Relaxed structures from a DFT study of the step RuCp2 → Ru(C5H5)* + C5H5* on Ru(0001), with a quarter layer of O in hcp hollows (2×2)

They can include metastable forms, forms that only their symmetry keeps from distorting, and reference structures, such as a clean host or a free molecule. Many lattices were held, and may come from another functional. Learned potentials proposed many of the starting structures, and made any amorphous part.

A slab (10 C, 10 H, 4 O and 65 Ru atoms), relaxed in r2SCAN+rVV10 with the first 32 atoms held:
89
Lattice="10.788 0 0 -5.394 9.3427 0 0 0 21" pbc="T T F"
Ru 0 1.557 4.75
Ru 2.697 1.557 4.75
Ru 5.394 1.557 4.75
Ru 8.091 1.557 4.75
Ru -1.348 3.893 4.75
Ru 1.348 3.893 4.75
Ru 4.045 3.893 4.75
Ru 6.743 3.893 4.75
Ru -2.697 6.228 4.75
Ru 0 6.228 4.75
Ru 2.697 6.228 4.75
Ru 5.394 6.228 4.75
Ru -4.045 8.564 4.75
Ru -1.348 8.564 4.75
Ru 1.348 8.564 4.75
Ru 4.045 8.564 4.75
Ru 1.348 0.779 6.876
Ru 4.045 0.779 6.876
Ru 6.743 0.779 6.876
Ru 9.44 0.779 6.876
Ru 0 3.114 6.876
Ru 2.697 3.114 6.876
Ru 5.394 3.114 6.876
Ru 8.091 3.114 6.876
Ru -1.348 5.45 6.876
Ru 1.348 5.45 6.876
Ru 4.045 5.45 6.876
Ru 6.743 5.45 6.876
Ru -2.697 7.786 6.876
Ru 0 7.786 6.876
Ru 2.697 7.786 6.876
Ru 5.394 7.786 6.876
Ru 2.703 1.541 9.014
Ru 5.392 1.546 8.95
Ru 8.091 1.55 9.033
Ru 0.012 1.563 8.973
Ru -1.33 3.893 9.008
Ru 1.327 3.905 9.012
Ru 4.078 3.909 9.046
Ru 6.716 3.896 9.02
Ru -2.689 6.221 9.001
Ru 0.015 6.198 8.983
Ru 2.69 6.217 8.966
Ru 5.391 6.23 8.961
Ru -4.037 8.58 9.01
Ru -1.36 8.583 8.976
Ru 1.364 8.575 9.015
Ru 4.038 8.578 9.029
Ru 2.697 3.128 11.03
Ru 8.074 3.169 11.036
Ru -0.024 7.774 11.019
Ru 5.418 7.804 11.037
Ru 6.837 0.737 11.099
Ru 9.362 0.734 11.114
Ru 1.4 0.756 11.09
Ru 3.963 0.769 11.081
Ru 0.01 3.188 11.1
Ru 5.387 3.163 11.144
Ru -1.339 5.439 11.117
Ru 1.309 5.395 11.098
Ru 6.74 5.419 11.086
Ru -2.683 7.828 11.109
Ru 2.686 7.887 11.107
Ru 4.054 5.403 11.192
O 5.409 1.466 12.235
O -0.01 1.56 12.266
O 2.616 6.307 12.3
O 5.457 6.266 12.428
C -0.393 6.277 13.229
C -0.267 7.723 13.181
C -1.627 8.247 13.235
C -1.774 5.916 13.26
C -2.551 7.166 13.261
Ru 5.466 4.538 13.391
H 0.414 5.619 13.528
H -1.871 9.257 13.544
H -3.564 7.236 13.637
H 0.581 8.246 13.611
H -2.153 4.993 13.682
H 5.487 1.779 14.409
H 3.231 3.223 14.699
C 5.427 2.795 14.764
C 4.238 3.567 14.895
H 7.574 3.323 15.06
C 6.537 3.627 15.082
C 4.609 4.883 15.335
C 6.037 4.915 15.454
H 3.931 5.703 15.524
H 6.634 5.763 15.76

A slab (10 C, 10 H, 4 O and 65 Ru atoms), relaxed in rev-vdW-DF2 with the first 32 atoms held:
89
Lattice="10.788 0 0 -5.394 9.3427 0 0 0 21" pbc="T T F"
Ru 0 1.557 4.75
Ru 2.697 1.557 4.75
Ru 5.394 1.557 4.75
Ru 8.091 1.557 4.75
Ru -1.348 3.893 4.75
Ru 1.348 3.893 4.75
Ru 4.045 3.893 4.75
Ru 6.743 3.893 4.75
Ru -2.697 6.228 4.75
Ru 0 6.228 4.75
Ru 2.697 6.228 4.75
Ru 5.394 6.228 4.75
Ru -4.045 8.564 4.75
Ru -1.348 8.564 4.75
Ru 1.348 8.564 4.75
Ru 4.045 8.564 4.75
Ru 1.348 0.779 6.876
Ru 4.045 0.779 6.876
Ru 6.743 0.779 6.876
Ru 9.44 0.779 6.876
Ru 0 3.114 6.876
Ru 2.697 3.114 6.876
Ru 5.394 3.114 6.876
Ru 8.091 3.114 6.876
Ru -1.348 5.45 6.876
Ru 1.348 5.45 6.876
Ru 4.045 5.45 6.876
Ru 6.743 5.45 6.876
Ru -2.697 7.786 6.876
Ru 0 7.786 6.876
Ru 2.697 7.786 6.876
Ru 5.394 7.786 6.876
Ru 2.702 1.542 9.029
Ru 5.394 1.544 8.965
Ru 0.013 1.562 8.988
Ru 8.091 1.551 9.049
Ru -1.333 3.891 9.022
Ru 1.332 3.902 9.024
Ru 6.721 3.894 9.036
Ru -2.689 6.221 9.018
Ru 0.015 6.202 8.998
Ru 2.692 6.219 8.981
Ru 5.392 6.232 8.979
Ru -4.037 8.577 9.029
Ru -1.357 8.58 8.995
Ru 1.364 8.574 9.031
Ru 4.041 8.575 9.045
Ru 4.075 3.908 9.058
Ru 6.834 0.739 11.133
Ru 9.371 0.738 11.147
Ru 1.405 0.757 11.125
Ru 3.976 0.774 11.109
Ru 2.698 3.127 11.063
Ru 0.012 3.182 11.131
Ru 8.078 3.165 11.07
Ru -1.338 5.437 11.141
Ru 1.319 5.398 11.125
Ru 6.743 5.419 11.12
Ru -0.02 7.773 11.057
Ru 5.419 7.805 11.074
Ru 2.688 7.879 11.139
Ru 5.387 3.154 11.174
Ru 4.054 5.405 11.223
Ru -2.681 7.822 11.15
O 5.416 1.466 12.3
O -0.004 1.558 12.318
O 2.62 6.308 12.354
O 5.461 6.271 12.472
C -0.275 7.735 13.223
C -1.744 5.885 13.288
C -0.366 6.283 13.261
C -2.552 7.12 13.3
C -1.653 8.228 13.279
Ru 5.44 4.512 13.413
H 0.461 5.637 13.564
H -1.921 9.233 13.611
H -2.097 4.945 13.712
H -3.571 7.164 13.69
H 0.565 8.281 13.659
H 3.876 2.227 14.254
H 6.582 2.048 14.478
C 4.541 2.991 14.652
C 5.968 2.898 14.772
C 4.136 4.281 15.15
H 3.118 4.669 15.175
C 6.442 4.129 15.347
H 7.478 4.372 15.58
C 5.31 4.966 15.591
H 5.344 5.987 15.971

A slab (10 C, 10 H, 4 O and 65 Ru atoms), relaxed in PBEsol with the first 32 atoms held:
89
Lattice="10.788 0 0 -5.394 9.3427 0 0 0 21" pbc="T T F"
Ru 0 1.557 4.75
Ru 2.697 1.557 4.75
Ru 5.394 1.557 4.75
Ru 8.091 1.557 4.75
Ru -1.348 3.893 4.75
Ru 1.348 3.893 4.75
Ru 4.045 3.893 4.75
Ru 6.743 3.893 4.75
Ru -2.697 6.228 4.75
Ru 0 6.228 4.75
Ru 2.697 6.228 4.75
Ru 5.394 6.228 4.75
Ru -4.045 8.564 4.75
Ru -1.348 8.564 4.75
Ru 1.348 8.564 4.75
Ru 4.045 8.564 4.75
Ru 1.348 0.779 6.876
Ru 4.045 0.779 6.876
Ru 6.743 0.779 6.876
Ru 9.44 0.779 6.876
Ru 0 3.114 6.876
Ru 2.697 3.114 6.876
Ru 5.394 3.114 6.876
Ru 8.091 3.114 6.876
Ru -1.348 5.45 6.876
Ru 1.348 5.45 6.876
Ru 4.045 5.45 6.876
Ru 6.743 5.45 6.876
Ru -2.697 7.786 6.876
Ru 0 7.786 6.876
Ru 2.697 7.786 6.876
Ru 5.394 7.786 6.876
Ru 5.392 1.546 8.947
Ru 2.704 1.541 9.006
Ru 0.013 1.562 8.967
Ru 8.093 1.551 9.022
Ru -1.331 3.891 8.998
Ru 1.33 3.904 9.003
Ru 4.077 3.906 9.036
Ru 6.719 3.894 9.012
Ru -2.688 6.221 8.994
Ru 0.016 6.199 8.974
Ru 2.691 6.216 8.962
Ru 5.392 6.229 8.956
Ru -4.037 8.578 9.002
Ru -1.358 8.582 8.967
Ru 1.365 8.574 9.003
Ru 4.041 8.575 9.019
Ru 2.697 3.125 11.02
Ru 8.077 3.166 11.025
Ru -0.021 7.774 11.004
Ru 5.419 7.801 11.028
Ru 6.835 0.737 11.082
Ru 9.37 0.736 11.097
Ru 1.396 0.759 11.075
Ru 3.969 0.769 11.072
Ru 0.011 3.177 11.083
Ru 5.388 3.157 11.132
Ru -1.338 5.436 11.102
Ru 1.311 5.395 11.088
Ru 6.74 5.417 11.076
Ru -2.683 7.823 11.096
Ru 2.687 7.88 11.089
Ru 4.058 5.401 11.175
O 5.418 1.468 12.22
O -0.01 1.555 12.25
O 2.623 6.304 12.276
O 5.458 6.269 12.405
C -0.264 7.708 13.13
C -1.791 5.905 13.204
C -0.399 6.256 13.157
C -2.56 7.162 13.204
C -1.625 8.244 13.168
Ru 5.473 4.554 13.374
H 0.404 5.592 13.492
H -1.863 9.256 13.512
H -3.57 7.237 13.618
H 0.584 8.221 13.595
H -2.178 4.987 13.654
H 5.513 1.792 14.351
C 5.447 2.814 14.72
H 3.235 3.222 14.663
C 4.248 3.577 14.858
H 7.603 3.353 15.027
C 6.554 3.653 15.045
C 4.611 4.896 15.304
C 6.042 4.938 15.424
H 3.921 5.717 15.503
H 6.638 5.797 15.737
